{"formula": "bare W(110)", "case": "ordered monolayer of the sulfonic acid C10H5F17O3S (R-SO3H → RSO3* + ½ H2, R = 1H,1H,2H,2H-perfluorodecyl), 2.36 molecules per nm², 1 per cell", "xc": "optB88-vdW on rev-vdW-DF2 geometries", "remark": "not checked against measurements; noisy by about 0.05 eV", "work function of the uncoated surface [eV]": 5.06}